Simulation summary

Crystal  Symmetry  Functional  Lowest optical-branch frequency at the BZ center (negative for an imaginary mode) [1/cm]
SrS$_{3}$ (strontium trisulfide)  P$\bar{4}$2$_{1}$m, No. 113  PET-MAD-S 1.6 (machine-learned potential)  75.17
Ni$_{2}$Zr$_{2}$Sc  P4/mbm, No. 127  GGA-PBEsol  65.72
Rh$_{4}$VMg$_{3}$  P4/mmm, No. 123  PET-OMat-S (machine-learned potential)  78.13
NiSc$_{2}$Mg  P4/mmm, No. 123  GGA-PBEsol  136.8